| Crystal | Space group | Functional | Remark | Mean atomic volume [A^3/atom] |
|---|---|---|---|---|
| Ag$_2$Ni$_5$ | I4/mmm, #139 | HSE06 | doubtful: the cell isn't fully relaxed | 13.0 |